{"formula": "monoclinic InCaSrNaO4", "sg": "P2/m", "xc": "r2SCAN", "density [g/cm^3]": 5.01, "cohesive energy per atom [eV atom⁻¹]": 4.77}
{"formula": "L21 AlTiPd2", "case": "(211) facet", "xc": "r2SCAN", "surface energy γ [J/m²]": 1.77}
{"formula": "Li2Pd2In", "sg": "P-3m1", "xc": "r2SCAN+rVV10", "formation energy [eV atom⁻¹]": -0.37}
{"formula": "cubic Fe7LaO12", "sg": "Im-3", "xc": "r2SCAN+U", "total magnetic moment per atom [Bohr magnetons per atom]": 0.00}
{"formula": "monoclinic AlInSe3", "sg": "Cc", "xc": "r2SCAN", "volume per atom [Å³/atom]": 27.2}
{"formula": "trigonal ZnMg2O3", "sg": "P-3m1", "xc": "r2SCAN+rVV10", "volume per atom [Å³/atom]": 9.4}
{"formula": "monoclinic NaLaTi2O6 (sodium lanthanum titanate)", "sg": "C2/m", "xc": "r2SCAN", "formation energy [eV atom⁻¹]": -3.34}
{"formula": "tetragonal TlHo2As3O12", "sg": "I41/a", "xc": "r2SCAN+rVV10", "density [g/cm^3]": 7.68, "E_compound − E_competing phases [meV per atom]": 1}